DFT results

Q: What does GGA-PBE give for rhombohedral NaAgBrI [R3m]?
A: The hole effective mass m_h* harmonically averaged over directions is 0.875 m₀.

Q: What does DFT-LDA give for trigonal ordered InSe0.875S0.125 [P3m1] ([11-20], [0001] shear strain component = +1.5%) (remark: doubtful: the gap is so narrow that the bands may be crossed or inverted)?
A: The calculated lowest direct band-gap energy E_dir is 0.093 eV.

Q: What does rVV10 give for monoclinic BiSbAs2O8 [Pm]?
A: The transverse elastic wave velocity in the polycrystal is 2.178 km s⁻¹ and the θ_D^el is 291.9 K.

Q: What does MACE-MPA-0 (machine-learned potential) give for wurtzite AlP [P63mc]?
A: The G_VRH is 43.05 GPa, the E_VRH is 111.7 GPa, the C11 is 152.6 GPa, the C12 is 69.24 GPa, the C13 is 50.71 GPa and the C33 is 180.5 GPa.

Q: What does PBE+D3(BJ) give for rhombohedral As3InS3Se3 [R3m]?
A: The ΔE_f is -0.23 eV atom⁻¹.

Q: What does PET-OMat-S (machine-learned potential) give for MnFe2PdNi8 [P4mm]?
A: The C44 is 127.5 GPa, the polycrystalline Poisson's ratio ν (Hill average) is 0.242, the isotropic aggregate V_P is 5.418 km s⁻¹, the transverse elastic wave velocity in the polycrystal is 3.161 km s⁻¹ and the θ_D^el is 462.4 K.

Task: estimate the r²SCAN result for a freestanding sheet of zirconium(IV) selenide.
Answer: conduction-band effective mass 0.42 m₀

Task: estimate the MACE-MPA-0 (machine-learned potential) result for trigonal In2AlAsSb2 [P3m1].
Answer: volume 31.7 Å3/atom

Task: estimate the GGA-PBEsol result for hexagonal ScTlS2 [P63/mmc] (+1% (10-10) biaxial strain).
Answer: calculated lowest direct band-gap energy E_dir 1.566 eV

Task: estimate the GGA-PBE result for TaWCo [P3m1].
Answer: electronic density of states near the Fermi level (within about 0.2 eV) 1.173 states/eV per atom, ⟨v_F⟩ 3.000 10⁵ m/s, spin polarization near E_F -14.96 % and maximum site-projected spin moment 0.876 μ_B

Task: estimate the GGA-PBE result for tetragonal AgCd2CCl [P4/mmm].
Answer: hole effective mass m_h* harmonically averaged over directions 0.422 m₀, G_VRH 23.72 GPa, E_VRH 64.16 GPa, C11 101.4 GPa and C12 56.16 GPa

Task: estimate the SevenNet-l3i5 (machine-learned potential) result for Cr3Fe3Sn2 [Amm2].
Answer: G_VRH 43.90 GPa and E_VRH 121.2 GPa